DFT results

r²SCAN predicts that Ga4InAlP3As3 (space group P1, #1) has a longitudinal sound speed in the polycrystalline material of 5.523 km/s, a transverse elastic wave velocity in the polycrystal of 3.207 km/s and a θD from the mean sound velocity of 376.0 K.
HSE06 gives a (10-10)-oriented hexagonal-diamond Ge surface (space group P6_3/mmc, #194) (H-passivated thin film, t = 10.4 Å) a theoretical minimum direct band gap of 1.349 eV.
PET-OMat-S (machine-learned potential) predicts that a (11-20)-oriented AlGaP2 surface (space group P3m1, #156) (slab thickness = 9.6 Å) has a surface energy γ of 0.74 J m⁻².
HSE06@PBE predicts that Si2GeN4 (space group P2_1/m, #11) has a theoretical Eg of 5.22 eV.
PBE gives the (001) surface of rock-salt LiCl (space group Fm-3m) (12.8 Å film) (remark: doubtful: it includes the strain energy of another functional's geometry) a surface energy γ of 0.10 J m⁻².
PW91 gives a (100)-oriented AlLiBr4 surface (space group Cmmm, #65) (slab thickness = 12.6 Å) (remark: doubtful: it includes the strain energy of another functional's geometry) a surface energy γ of 0.36 J m⁻².
PBE predicts that a slab cut parallel to the (100) plane of TiZrSi2 (around 8 Å in thickness, indices relative to the ordered structure's axes, outermost Ti exchanged for Nb) has a work function of 3.87 eV.
revPBE gives a (001)-oriented rocksalt ZrN surface (slab thickness = 9.2 Å) a DOS within ~0.2 eV of EF of 0.434 states/eV per atom.
PBEsol predicts that a (010)-oriented PdPtSi2 surface (space group Pmc2_1, #26) (slab thickness = 18.0 Å) has a work function of 4.83 eV.
PBEsol gives Ru2NbTi (space group Fm-3m, #225) a V/N of 14.8 Å³/atom.
MACE-MPA-0 (machine-learned potential) predicts that Ti2ZrHfSi8 (space group Cm, #8) has a polycrystalline shear modulus in the Voigt-Reuss-Hill approximation of 102.8 GPa, a polycrystalline Young's modulus (Hill) of 249.3 GPa, a highest zone-center phonon frequency of the computed cell of 408.5 1/cm, an enthalpy of mixing ΔH_mix from the Amm2 end members HfTiSi4 and ZrTiSi4 of 1.317 meV/atom, a Poisson's ratio (Hill) of 0.213 and a longitudinal sound speed in the polycrystalline material of 7.280 km/s.
LDA gives a (110)-oriented rocksalt ScN surface (space group Fm-3m, #225) (slab thickness = 8.0 Å) a DOS within ~0.2 eV of EF of 0.131 states/eV per atom.